Computed values

| Compound | System | Functional | Remark | Reaction threshold energy from thermochemistry at 0 K [eV] |
|---|---|---|---|---|
| the gas-phase ion-pair formation e⁻ + tBuCOOH → (CH3)3CCO2⁺ (as loosely held pieces) + H⁻ + e⁻ | parent molecule: pivalic acid | B2GP-PLYP-D3(BJ)//ωB97X-D3(BJ) | not checked against measurements | 9.58 |